When an In atom (bonded to 6 O; to 5 O without the defect; 3.35 Å from the defect) at an O vacancy (charge +2; the missing O was bonded to 3 In and 1 Zn; nearest metals Zn at 1.7 Å, In at 2.2 Å, In at 2.3 Å, Ga at 3.1 Å and Ga at 3.3 Å) in amorphous InGaZnO4 is calculated with LAK on r2SCAN geometries (remark: such values missed their lab check, which had only other elements; a learned potential made the glass; includes a lasting rearrangement of the glass), the quadrupole coupling C_Q of ¹¹⁵In is 207 MHz.